Computed values

Compound  Symmetry  Functional  Result
Ba2YInS5  No. 36  r2SCAN+rVV10  elastic modulus c11 103 GPa; elastic modulus c12 26.3 GPa; elastic modulus c13 35.4 GPa; elastic modulus c22 54.4 GPa; elastic modulus c23 31.9 GPa; elastic modulus c33 69.0 GPa
MgV5O10  No. 1  r2SCAN+U  elastic modulus c44 95.4 GPa; elastic modulus c55 76.1 GPa; elastic modulus c66 43.9 GPa; elastic modulus c14 8.5 GPa; elastic modulus c15 2.6 GPa; elastic modulus c16 -11.4 GPa
Zr5Si2Te2  Cmce  r2SCAN meta-GGA  elastic modulus c44 61.0 GPa; elastic modulus c55 67.9 GPa; elastic modulus c66 53.5 GPa
Bi5Cu4S10  No. 12  r2SCAN meta-GGA  elastic modulus c11 71.1 GPa; elastic modulus c12 31.1 GPa; elastic modulus c13 28.4 GPa; elastic modulus c22 109 GPa; elastic modulus c23 39.2 GPa; elastic modulus c33 80.8 GPa
NbRh7  No. 225  r2SCAN meta-GGA  elastic modulus c11 423 GPa; elastic modulus c12 201 GPa; elastic modulus c44 191 GPa
Sr2ScPd3As4  No. 115  r2SCAN meta-GGA  elastic modulus c11 122 GPa; elastic modulus c12 58.9 GPa; elastic modulus c13 72.0 GPa; elastic modulus c33 117 GPa; elastic modulus c44 34.4 GPa; elastic modulus c66 24.9 GPa
Ba4Sr3Ca4  No. 12  r2SCAN meta-GGA  elastic modulus c46 4.6 GPa
Fe2Pd3Pt  No. 65  r2SCAN meta-GGA  elastic modulus c44 92.5 GPa; elastic modulus c55 105 GPa; elastic modulus c66 83.7 GPa